Computed values

rutile GeO2 [P42/mnm], N on O's site, charge -1, C2v symmetry / RPBE at r2SCAN's lattice / average N–Ge bond length over 3 bonds to the defect N 1.816 Å